r²SCAN run on LiAsSe2 (C2/m, No. 12), neutral missing selenium atom (6-fold site), 32-atom supercell finished: mean outward relaxation of the nearest neighbours around the defect = -0.059 Å, maximum atomic displacement in the host lattice = 0.432 Å
GGA-PBEsol run on MgZnO2 (P3m1), neutral Zn-on-Mg antisite, 36-atom cell finished: mean outward relaxation of the nearest neighbours around the defect = 0.008 Å, maximum atomic displacement in the host lattice = 0.024 Å
LDA run on ordered SnS1.25Se0.75 (R3m, No. 160), neutral selenium antisite on the sulfur site (site 2 of 3), 24-atom supercell finished: mean outward relaxation of the nearest neighbours around the defect = 0.008 Å, maximum atomic displacement in the host lattice = 0.009 Å
GGA-PBE run on RhPt (P4/mmm), neutral Pt-on-Rh antisite, 32-atom cell finished: mean outward relaxation of the nearest neighbours around the defect = 0.017 Å, maximum atomic displacement in the host lattice = 0.021 Å
r2SCAN+D3(BJ) run on trigonal Se (P3121), neutral Se vacancy, 27-atom cell finished: mean outward relaxation of the nearest neighbours around the defect = -0.340 Å, maximum atomic displacement in the host lattice = 0.415 Å
GGA-PBE run on ordered Sc0.5In0.5N (R-3m, No. 166), neutral scandium antisite on the indium site, 32-atom supercell finished: mean outward relaxation of the nearest neighbours around the defect = -0.041 Å, maximum atomic displacement in the host lattice = 0.060 Å
GGA-PBE run on HfSiC2 (R3m), neutral C vacancy (next to 3 Hf and 1 Si), 28-atom cell finished: mean outward relaxation of the nearest neighbours around the defect = -0.017 Å, maximum atomic displacement in the host lattice = 0.219 Å
GGA-PBEsol run on TaAlLi4O6 (Amm2, No. 38), neutral missing lithium atom (5-fold site), 36-atom supercell finished: mean outward relaxation of the nearest neighbours around the defect = 0.106 Å, maximum atomic displacement in the host lattice = 0.185 Å
GGA-PBEsol run on half-Heusler BiMgLi (F-43m, No. 216), neutral missing magnesium atom, 24-atom supercell finished: mean outward relaxation of the nearest neighbours around the defect = -0.149 Å, maximum atomic displacement in the host lattice = 0.149 Å
GGA-PBEsol run on cristobalite-type BPO4, neutral missing boron atom, 30-atom supercell finished: mean outward relaxation of the nearest neighbours around the defect = 0.064 Å, maximum atomic displacement in the host lattice = 0.223 Å
LDA run on AlScYN3 (P3m1, No. 156), neutral aluminum antisite on the scandium site, 24-atom supercell finished: mean outward relaxation of the nearest neighbours around the defect = -0.064 Å, maximum atomic displacement in the host lattice = 0.098 Å
GGA-PBE run on Ge3SiO8 (Immm), neutral Ge vacancy (site 2 of 2), 36-atom cell finished: mean outward relaxation of the nearest neighbours around the defect = 0.076 Å, maximum atomic displacement in the host lattice = 0.114 Å